{"formula": "MnRu₃Co", "sg": "I4mm, tetragonal", "xc": "PBEsol+DMFT", "remark": "not the ground state", "long-time d-shell moment in the paramagnet (maximum over sites) [Bohr magnetons]": 3.188, "maximum instantaneous local moment of a d shell [Bohr magnetons]": 3.462}
{"formula": "ZnGa2Se4", "sg": "Fd-3m", "expt.": "ZnGa2Se4 (phase not stated): band gap 2.2 eV (298 K, approximate; structure uncertain)", "xc": "PBEsol+D3(BJ)", "theoretical electronic band gap [eV]": 0.36}